crystal; symmetry; functional; remark; ΔE_mix vs. Cm In2GaAlAs4 and Cm In2GaAlP4 [meV per atom]
In2GaAlAs3P; Cm; LDA; doubtful: it includes the strain energy of another functional's geometry; 5.272